Task: estimate the DFT-r2SCAN result for orthorhombic Y2TiO5 (Pnma).
Answer: volume 13.4 Å³ per atom

Task: estimate the DFT-HSE06 result for orthorhombic CaPtSiO₅ (Pbam).
Answer: calculated band gap 3.14 eV

Q: What does DFT-r2SCAN give for orthorhombic LiRhSiO₄ (Pnma)?
A: The magnetic moment is 0.00 μB per atom.

Task: estimate the DFT-r2SCAN result for orthorhombic Zr₃MoSi₄O₁₆ (Pmm2) (remark: the magnetic order is undecided).
Answer: largest atomic moment 1.20 μB, magnetisation 0.09 T and lead of parallel spins over the best other order -4 meV per magnetic atom

Q: What does DFT-r2SCAN give for GdCo2AsN (Cmcm)?
A: The density is 8.93 g/cm³, the energy above competing phases is 34 meV/atom, the cohesive energy is 4.99 eV/atom and the states at Fermi level is 0.53 per eV per atom.

Q: What does DFT-r2SCAN give for the (001) face of monoclinic ThMo₂O₈ (P2₁/c)?
A: The surface energy is 0.46 J/m².

Q: What does DFT-r2SCAN give for hexagonal ZnWN₂ (P6₃/mmc)?
A: The volume is 11.4 Å³ per atom.

Q: What does DFT-r2SCAN give for triclinic Ba₇PdIr₈F₄₈ (P1) (remark: the magnetic order is undecided)?
A: The magnetic moment is 0.06 μB per atom.